DFT results

amorphous Si2N2O with NH2, OH and NH surface densities of 1.7, 3.4 and 3.4 nm⁻², respectively, etch step (*N)(*O)2Si(NH2) + HF(g) → (*N)(*O)2SiF + NH3(g) (HF replacing NH2), 1.18 nm² slab cell, reaction at the Si with starting bonds of 1.63 and 1.64 Å to O and 1.71 and 1.72 Å to N, of which the 1.71 Å one is cleaved
functional: r2SCAN+rVV10
remark: one patch of a glass that a learned potential made; one site of one small amorphous model; the surface is metastable, as it has a lower form
Si-F distance at the transition state (a bond that the reaction forms): 2.27 Å
N-H distance at the transition state (a bond that the reaction forms): 1.04 Å
F-H distance at the transition state (a bond that the reaction breaks): 1.67 Å
Si-N distance at the transition state (a bond that the reaction breaks): 1.86 Å
lower bound on the transition state's imaginary frequency: 214 cm-1